Calculations on monoclinic BiSb3Te6 (space group #12) (C2/m order with 47% unlike pairs) with DFT (PBEsol) (remark: doubtful: the k-mesh, or the interpolation on it, may be too coarse) yield an a of 7.942 Å, a lattice constant b of 22.37 Å, a cell parameter along the c axis of 7.392 Å and an angle β between the conventional lattice vectors a and c of 109.3 °.

Calculations on Pt4Al (space group I4/m) with MS-PBEl yield a density of states within about 0.2 eV of the Fermi energy of 1.067 states/eV per atom.